Simulation summary

crystal	space group	method	volume [Å³/atom]
lanthanum cobalt oxide (La6CoO12)	R-3	SevenNet-l3i5 (machine-learned potential)	16.0
AuAgIn4	P4/mmm	SevenNet-l3i5 (machine-learned potential)	25.3